DFT results

At the TASK on r2SCAN+rVV10 geometries level, a wurtzite Al0.86B0.14N(0001) film sandwiched between Ti-terminated TiN(111) electrodes under short-circuit conditions (8 cation planes thick, ordered alloy with zigzag chains of the rarer cation, rock-salt TiN strained to fit the film, single domain) (remark: not checked against measurements; an interface reacted) shows an out-of-plane electric field in the film (negative when opposite to the polarization) of 3.5 MV/cm. At the harmonic transition-state theory on optB88-vdW//rev-vdW-DF2 level, CH3CH(CH3)OH(ads) → CH3CH(CH2)OH(ads) + H(ads) on Mo(110) at a CH2CHCHCH2 precoverage of 1.8 nm⁻² (1.12 nm² cell) (remark: the same calculation in rev-vdW-DF2 missed its lab check on clean surfaces' barriers; the layer has a lower arrangement that the search missed; may be too fast, as any rise to the separated fragments isn't counted) shows a lg(k_fwd/s⁻¹) at 200 °C of 6.4, a lg(k_fwd/s⁻¹) at 300 °C of 7.4 and a lg(k_fwd/s⁻¹) at 400 °C of 8.1. According to r2SCAN-D4/SMD//B3LYP-D4 with 12 explicit outer waters, the acid ionization [Mg(SO4)(H2O)5](aq) ⇌ H⁺(aq) + [Mg(SO4)(OH)(H2O)4]⁻(aq) (ligand, in any protonation state: sulfate) (remark: the same calculation in ωB97M-V/SMD missed its lab check; the method's mean absolute error on like measurements is 2.6 log units) has an ionisation constant pKa at 25 °C of 8.5. At the rev-vdW-DF2 level, the decomposition of chemisorbed or physisorbed HfI3 to surface-bound HfI2 and I on Hf/N-terminated HfN(100) shows a transition-state Hf–I bond length for the bond being broken of 3.56 Å, a magnitude of the TS imaginary frequency with the slab atoms held fixed of 29 cm-1, a net QTAIM charge on the adsorbate in the transition state of -0.73 e and a ZPE correction to E_a,fwd of -0.01 eV. According to rev-vdW-DF2, SiH2CH3 adsorbed on Si-terminated CoSi2(111) precovered with 0.7 iPr-dad per nm² (1.49 nm² cell, iPr-dad: 1,4-diisopropyl-1,4-diazabutadiene) has a d(Si_ads–Co_surf), shortest of 2.38 Å, a nearest-neighbour distance from adsorbate Si to surface Si of 2.89 Å, a C–H bond length in the adsorbate of 1.10 Å, a C–Si bond length in the adsorbate of 1.90 Å and a Si–H bond length in the adsorbate of 1.51 Å. At the r2SCAN molecular dynamics level, a recoil event initiated on the indium sublattice of InGaAs2 (CuAu-ordered zinc blende structure, bonded to 4 As, 144-atom cell at 0 K, kicked about 3° off [111], 2° from pointing at a bonded neighbour, on a line that passes 0.1 Å from the As atom 2.6 Å ahead, one trajectory after a recoil of 10.9 eV) shows a potential energy relative to the perfect crystal at 7.85 fs of 0.68 eV, a potential energy relative to the perfect crystal at 10.57 fs of 1.34 eV, a potential energy relative to the perfect crystal at 16.37 fs of 3.46 eV, a potential energy relative to the perfect crystal at 23.47 fs of 5.28 eV, a potential energy relative to the perfect crystal at 34.03 fs of 3.20 eV and a potential energy relative to the perfect crystal at 49.33 fs of 2.82 eV. At the DFT-PBEsol level, the band of the rock of CH3 bonded to Si (the highest in wavenumber of 3 such; 3 modes per cell) at the reacting site after the step O-H* + SiMe3(NMe2) → O-SiMe3* + HNMe2 on Si(111) with each topmost Si atom capped by a single OH group (1.2 nm² cell) (remark: an idealized termination; the product may have lower forms) shows a mean harmonic wavenumber weighted by IR intensity of 831 cm-1. According to r2SCAN ΔSCF, a C–O defect pair (C_As–O_As) in AlAs (charge 0, atom: Al with 1 C at 1.94 Å and 2 As at 2.45 Å, 1.9 Å from the defect) (remark: such values missed their lab check, which had only other elements; one k-point can split like atoms by about 0.3 eV) has an Al 2p core-electron binding energy shift (ΔCEBE) relative to the pristine lattice of 0.52 eV, an initial-state contribution to the Al 2p core-level shift relative to the perfect crystal of 0.40 eV and a final-state relaxation contribution to the Al 2p BE shift from the perfect-lattice value of 0.12 eV. According to PBEsol on HSE06 geometries, Ti at the Zr position in baddeleyite (ZrO2) (charge -1, spin 1/2, about C1 symmetry, nucleus: O with 3 Zr at 2.13 to 2.25 Å and 1 Ti at 2.20 Å, 2.2 Å from the atom with the most spin) has a ¹⁷O isotropic hyperfine coupling constant of 2.54 MHz, an anisotropic part b of the ¹⁷O hyperfine interaction (A∥ = a_iso + 2b) of -1.54 MHz, an eQV_zz/h at the ¹⁷O nucleus of -0.62 MHz and an integrated spin magnetization in the atom's Voronoi volume of 0.011 electrons. At the rev-vdW-DF2 level, the band of the in-plane vibration of H bonded to three Ir (the higher in wavenumber of 2 such; one mode per cell) at the reacting site after the step SiHMe3 → SiMe3* + H* on bare Ir(111) (1.0 nm² cell) (remark: not checked against measurements; the product may have lower forms) shows an IR intensity per cell from the dynamic dipole normal to the surface of 0.0 km/mol. According to r2SCAN+rVV10, the reaction O-GaEt2* + H2 → O-GaHEt* + C2H6 (co-reactant's ligand exchange; following O-H* + GaEt3 → O-GaEt2* + C2H6; the grafted Ga is bonded to one O and one OH of the surface) on α-cristobalite SiO2(101) slab with 4.9 single Si–OH groups per square nanometer of surface (1.63 nm² cell) has a top of the slab's occupied states referenced to vacuum after the step once any gaseous product has left of -6.66 eV, a lowest unoccupied orbital energy of the slab on the vacuum scale after the step, once any gaseous product has left of -1.43 eV and a μ_after − μ_before for the surface in this step (per cell, outward component, without any gaseous product) of 0.02 e Å. According to harmonic transition-state theory on rev-vdW-DF2, the reaction Ir(Me-amd)(CO)* → Ir(Me-amd)* + CO* on Si-terminated IrSi(011) (axes b < a < c) precovered with 15.3 Si per nm² (1.57 nm² cell, Me-amd: N,N'-dimethylacetamidinate) (remark: this method missed its lab check on clean surfaces' barriers; the surface itself rearranges; the layer rearranges into a higher form than its reference, and a lower one may exist; the layer is metastable) has a log10 of the site-normalized backward rate constant in s⁻¹ at unit coverages, 300 °C of 6.6. According to PBE0-D3(BJ) on r2SCAN+rVV10 geometries, one HF molecule in B-doped silica glass with B/Si = 4/15 (simulated as Si30B8O72) (at one cell's lowest site, centred 2.59 Å from the nearest atom of the undisturbed glass, closest contact H to O 1.69 Å) (remark: not checked against measurements; the glass is a bond-switching model) has a solution energy E_sol (gas-phase reference, negative = bound) of -0.45 eV. According to r2SCAN+rVV10, a single W adatom on Cu(111) with Sb in a quarter of its top layer (remark: this method missed its lab check on metal adatoms; the adatom is metastable, as it's lower once it enters or rearranges the surface; functionals disagree on its spin; the added element's arrangement is assumed) has an atomic adsorption energy with respect to the isolated atom (negative means binding) of -3.385 eV. According to rev-vdW-DF2, the reaction H2* + Br* → HBr* + H* on Si/Ti-terminated C54-TiSi2(131) (axes a < b < c) (remark: not checked against measurements) has an energy of reaction with all species adsorbed separately of 1.56 eV. According to r2SCAN on HSE06 geometries, an Ag–N defect pair (Ag_Zn–N_O) in ZnO (charge -1, spin 1/2, about C3v symmetry, nucleus: Zn with 1 N at 1.92 Å and 3 O at 1.99 to 2.02 Å, 1.92 Å from the atom with the most spin, mean of 3 alike) (remark: the isotropic part lacks core polarization) has an a_iso(⁶⁷Zn) of -20.4 MHz and a b(⁶⁷Zn) (hyperfine convention A∥ = a + 2b) of -2.18 MHz. According to DFT-HSE06, Fe on Al's site in rhombohedral LaAlO3 in R-3c (in its lowest form at each charge) (remark: rough, as the host's stress is far from linear; not checked against measurements) has a relaxation volume in charge state 0 of 6.7 Å3. At the DFT-r2SCAN level, P_N at an a-type edge threading dislocation in GaN in P63mc (Burgers vector 1/3⟨11-20⟩, line along [0001], glide plane (1-100), core structure: 8 ring, one defect per 10.4 Å of line) shows a d_NN(P) at the dislocation core, q = 0 of 1.78 Å, a Löwdin charge on P at the dislocation core in charge state 0 of 0.34 e, a separation between the most favourable binding site and the centre of the dislocation core in charge state 0 of 1.9 Å and an excess Voronoi volume, in the undecorated dislocation core, of the lowest-energy site for defect charge 0 of 4.4 %. According to DFT-r2SCAN, S trapped at a vacancy of Si in CoSi in P213 (S next to 7 Co and 6 Si, including the vacancy's formation, S taken from S2 gas, removed Si referred to the pure element) (remark: not checked against measurements) has a solution energy E_sol excluding zero-point energy of 1.73 eV and a ZPE-corrected solution energy of 1.76 eV. At the DFT-HSE06 level, Li-Ti co-doped wurtzite GaN with 8.33% Li and 16.7% Ti on the cation sites (stress-free, one quasi-random Ga36Ti8Li4N48 cell) (remark: not checked against measurements) shows a k_t^2 of 2.8 %. According to r2SCAN with semicore states, a Ga atom (bonded to 4 O at 1.83 to 1.91 Å) in amorphous oxide of Ga and Zn in the atomic ratio 5:1 (defect-free, quenched sample 6) (remark: such values missed their lab check; a learned potential made the glass) has a ⁷¹Ga quadrupolar coupling constant C_Q of -20.1 MHz. According to DFT-r2SCAN, an O atom (bonded to 3 Ga; 3.81 Å from the defect) at interstitial H (charge -1; as a hydroxyl; nearest metals Ga at 2.6 Å, In at 2.7 Å, Ga at 2.8 Å, Ga at 2.9 Å and Ga at 3.2 Å) in amorphous oxide of In and Ga in the atomic ratio 1:5 (remark: such values missed their lab check; a learned potential made the glass; metals trap two of the electrons, and in HSE06 such forms are almost never as stable as charge +1; includes a lasting rearrangement of the glass) has a C_Q (e²qQ/h) of ¹⁷O of 4.47 MHz and a η_Q of 0.31. According to rev-vdW-DF2, lone zirconium adatom on suspended monolayer 1H-TaS2 with one oxygen dopant replacing an S atom of the upper face (where it lands from above) has an atoms-in-molecules (AIM) charge on Zr of 1.64 e, a Hirshfeld-partitioned spin magnetization on Zr of 0.00 Bohr magnetons, a spin moment of the whole cell (N↑ − N↓) of 0.0 Bohr magnetons, a d_min(Zr–O) of 1.99 Å, a d_min(Zr–S) of 2.39 Å and a d_min(Zr–Ta) of 2.92 Å. At the r2SCAN+rVV10 level, the reaction Si-H + HCl → Si-Cl + H2 of one molecule with one Si-H bond in hydrogenated amorphous SiCN with 21 atomic percent hydrogen (simulated as Si46N32C26H28) (at one 1.49 Å bond picked for a low transition state and for a low product, with the attacked Si bonded to 1 H, 2 N and 1 C, and the leaving H to 1 Si, at the transition state) (remark: the glass is a bond-switching model) shows a magnitude of the imaginary frequency with all other glass atoms fixed of 557 cm-1, a separation between the Si under attack and the departing H of 1.71 Å, a distance from the molecule-derived Cl to the attacked Si site of 2.74 Å, a separation between the incoming molecule's Cl and the transferred H of 1.75 Å and a H–H distance between the leaving and transferred atoms of 0.89 Å. According to DFT-r2SCAN, N on O's site next to a vacancy of O in ZrSiO4 in I41/amd (charge +3) (remark: such values missed their lab check) has an initial-state O 1s BE shift vs. pristine bulk (one atom at 4.0 Å from the defect center, lower-valued of 2 distinct environments there) of 0.72 eV, an O 1s BE(defective) − BE(pristine), initial state only, single atom, higher-valued of 2 kinds of site at 4.0 Å from the defect centre of 1.12 eV and an initial-state O 1s core-level binding energy shift relative to the pristine crystal for an atom 5.3 Å from the defect center of 1.63 eV. According to DFT-r2SCAN, Zr diffusing by the vacancy mechanism in NiAl in Pm-3m (starting from Zr on Ni's site and a vacancy of Ni, whose lowest pair has Zr moved to Al's site) (remark: this method missed its lab check; an upper bound) has an extrinsic diffusion activation energy (fixed vacancy concentration) of 2.32 eV. At the DFT-HSE06 level, a Sn–O defect pair (Sn_Hf–O_i) in monoclinic HfO2 (charge +1, spin 1/2, about C1 symmetry, nucleus: O with 1 O at 1.37 Å and 2 Hf at 2.16 to 2.55 Å, part of the defect and with the most spin) shows a ¹⁷O HFC principal value A_ii (lowest in magnitude) of 53.3 MHz, a ¹⁷O principal hyperfine coupling constant (middle by magnitude) of 55.2 MHz, a ¹⁷O principal hyperfine coupling constant (largest in magnitude) of -252 MHz and a core correction A_1c to the ¹⁷O Fermi-contact hyperfine coupling of 88.0 MHz. According to PBE0-D3(BJ), the gas-phase reaction Hf(OMe)3(OiPr) → Hf(OMe)3 + OiPr (remark: not checked against measurements) has a ΔS(298 K, 1 bar) for the reaction of 184 J/(mol K). According to B2GP-PLYP-D3(BJ)//ωB97X-D3(BJ), the gas-phase dissociative electron attachment e⁻ + MoCl5(OSiMe3) → MoCl5 + OSiMe3⁻ (remark: not checked against measurements) has a 0 K thermochemical threshold energy of 0.07 eV. According to PBEsol on r2SCAN+rVV10 geometries, a freestanding (001)-oriented monoclinic ZrO2 (P21/c) thin film with a thickness of 6 cation layers (2×1 cell, bare, doped with 1 Mg for Zr and 1 O vacancy per 54 Å² cell, dopants in the middle layers) (remark: not checked against measurements; the doped film is only metastable) has an energy of solution of Mg from B1 MgO, releasing monoclinic ZrO2 of 1.357 eV per Mg and an absolute change on doping in the vacuum-level difference between the two faces of 0.23 eV. According to r2SCAN-D4/SMD//B3LYP-D4, the aqueous cleavage of the Mo-O bond of MoO2(OH)-OMoO2OH (a cluster model of MoO3) by HCl (3 further explicit waters, etchant at 1 mol/L, its parts already together, a path on which the metal first binds the new group) (remark: this method missed its lab check; the change with temperature is unreliable; the metal has fewer neighbors than in many solids, so may react far more easily than its film; the metal may hold too few waters; ωB97M-V's barriers on metals are below measured ones; forms with a further bridge, which can be much lower, were left out) has a per-bond log10 TST rate (rate in s⁻¹) for 1 M preassociated etchant at T = 80 °C of 7.7. According to DFT-HSE06, interstitial O near the interface of Al2O3 on cation-terminated In0.5Ga0.5As(001) (0.8 Å into the In0.5Ga0.5As from interface 2, the lower cation-terminated (001) face of In0.5Ga0.5As against Al2O3, bonded to 1 As + 1 In at charge 0, bonded to 1 Ga + 2 In at charge -2) (remark: one site in one model; this method missed its lab check) has an effective correlation energy U (negative for negative-U behavior), charge state -1 of -1.92 eV.